Simulation summary

According to r2SCAN, Ruddlesden-Popper Ba2ZrO4 (space group I4/mmm) has a shear modulus G of 59 GPa and an elastic modulus (E) of 152 GPa.
According to r2SCAN+rVV10, monoclinic CeCs2F6 (space group #15) has a shear modulus G of 16.5 GPa and an elastic modulus (E) of 43.5 GPa.
As measured, HfN (Fm-3m) has a shear modulus of 141 GPa (isotropic average) and a Young's modulus of 464 GPa (NaCl type). At the r2SCAN level, delta-hafnium nitride shows a shear modulus G of 164 GPa and an elastic modulus (E) of 413 GPa.
According to r2SCAN, tetragonal Ca9La2O9 (space group #139) has a shear modulus G of 58 GPa and an elastic modulus (E) of 141 GPa.
According to r2SCAN+rVV10, trigonal B2O5Si (space group #152) (spin polarization neglected) has a shear modulus G of 36.7 GPa and an elastic modulus (E) of 84.3 GPa.
According to r2SCAN, hexagonal AsCo3Ge2Zr3 (space group #189) has a shear modulus G of 88 GPa and an elastic modulus (E) of 221 GPa.
At the r2SCAN level, tetragonal Al2MnO2Ru3Zr6 (space group #99) shows a shear modulus G of 81 GPa and an elastic modulus (E) of 209 GPa.
According to r2SCAN, ZrNH (space group F-43m) has a shear modulus G of 109 GPa and an elastic modulus (E) of 278 GPa.